Calculated properties

r²SCAN+rVV10 run on Cu(110) (clean surface), surface Cu atom (bonded to 7 Cu, and to Si of the adsorbate; level with the adsorbate-free surface's top heavy atom) beside the adsorbed product of the step SiH4 → SiH3* + H*, coverage 0.93 per nm² (remark: the product may have lower forms) finished: shortest bond length Cu-Cu = 2.45 Å, longest bond length Cu-Cu = 2.55 Å, bond length Cu-Si (to the adsorbate) = 2.67 Å